DFT results

Crystal  Functional  Remark  Thermochemical threshold at 0 K [eV]
loss of H⁻ from SbH$_2$F on gas-phase electron attachment to leave neutral SbHF  ωB97M-V//ωB97X-D3(BJ)  not checked against measurements  1.95
loss of Br⁻ from RhBr$_3$ on gas-phase electron attachment to leave neutral RhBr$_2$  ωB97M-V//ωB97X-D3(BJ)  not checked against measurements; a ground state's spin is unsure  -1.66
gas-phase dissociative electron attachment e⁻ + Mg(NEt2)(OH) → Mg(NEt2) + OH⁻  B2GP-PLYP-D3(BJ)//ωB97X-D3(BJ)  not checked against measurements  2.97
electron-attachment-induced fragmentation of vapor-phase PHCl into PH⁻ and neutral Cl  CCSD(T)//ωB97X-D3(BJ)  not checked against measurements  2.26
gas-phase reaction e + RuO(OH)$_2$ → Ru(OH)$_2$ + O⁺ + 2e  PBE0-D3(BJ)//ωB97X-D3(BJ)  not checked against measurements; a ground state's spin is unsure  18.41
gas-phase DEA pathway from ReO(NH$_2$) to the fragment anion NH$_2$⁻ and its neutral counterpart ReO  B2GP-PLYP-D3(BJ)//ωB97X-D3(BJ)  not checked against measurements; a ground state's spin is unsure; lacks the spin-orbit correction  3.63
gas-phase ion-pair formation e⁻ + disilazane → SiH3NH⁺ (rearranged) + SiH3⁻ + e⁻  CCSD(T)//ωB97X-D3(BJ)  not checked against measurements  9.10
gas-phase ion-pair formation e⁻ + ZrF(NMe2)2 → ZrF(NMe2)⁺ + NMe2⁻ + e⁻  ωB97M-V//ωB97X-D3(BJ)  not checked against measurements  9.60
fragmentation of a free NO molecule into atomic nitrogen and the O⁻ anion upon electron capture  ωB97M-V//ωB97X-D3(BJ)  not checked against measurements  5.09
the gas-phase dissociative electron attachment e⁻ + Se(OH)(OMe) → Se(OH) + OCH3⁻  CCSD(T)//ωB97X-D3(BJ)  not checked against measurements  0.96
gas-phase dissociative ionization e⁻ + GeMeF3 → GeF3 + CH3⁺ + 2 e⁻  r2SCAN-D4//ωB97X-D3(BJ)  not checked against measurements  13.55
reaction RhH(CO)$_2$(g) + e⁻ → RhH(CO)⁺(g) + CO(g) + 2e⁻  PBE0-D3(BJ)//ωB97X-D3(BJ)  not checked against measurements  9.87